Simulation summary

When huntite-type NdAl3(BO3)4 is calculated with r2SCAN meta-GGA, the bulk modulus B0 is 201 GPa.
When hexagonal RaReH9 (space group P63/mmc) is calculated with HSE06 hybrid DFT, the calculated band-gap energy is 5.3 eV.